Calculated properties

NiAl (nickel monoaluminide) [Pm-3m, no. 221], randomly placed Sb atoms on Al sites, concentration 24% on the aluminum sublattice, 11.8 per 100 sites overall by PBEsol (remark: a cell changed shape, which a film might not allow) -> shortest Sb–Sb distance 2.99 angstrom, smallest separation between any antimony atom and its nearest aluminum neighbour 2.76 angstrom, smallest separation between any antimony atom and its nearest nickel neighbour 2.45 angstrom, shortest Al–Al distance 2.67 angstrom, smallest separation between any aluminum atom and its nearest nickel neighbour 2.30 angstrom, shortest Ni–Ni distance 2.60 angstrom